1. SiClF(ads) → SiCl(ads) + F(ads) on clean Si-terminated ZrSi2(021), axes c < a < b: r2SCAN+rVV10//rev-vdW-DF2 (remark: not checked against measurements) ΔE of reaction with adsorbates at infinite separation -0.33 eV
2. amorphous Ga-Zn oxide (Ga:Zn = 2:1), O atom (bonded to 2 Ga and 1 Zn; 3.32 Å from the defect) at an O vacancy holding two H (charge +2; as one H on metal and a hydroxyl; the missing O was bonded to 2 Ga and 2 Zn; nearest metals Ga at 1.7 Å, Ga at 2.3 Å, Zn at 2.4 Å, Zn at 2.5 Å and Ga at 3.5 Å): DFT-r2SCAN (remark: such values missed their lab check; a learned potential made the glass) ¹⁷O quadrupolar coupling constant C_Q 5.65 MHz, quadrupolar asymmetry parameter ηQ 0.57